Compound; Functional; Height of Zn relative to the top atomic plane of the clean surface [Å]; Zn displacement from the ideal lattice site [Å]; d_min(Zn–Rh) [Å]; d_min(Zn–Al) [Å]; Bader charge on Zn [e]; Largest host-lattice atomic displacement u_max [Å]
single Zn-for-Al substitution in the surface plane of RhAl(110) with mixed Al/Rh termination; rev-vdW-DF2; 0.10; 0.10; 2.64; 2.97; 0.28; 0.04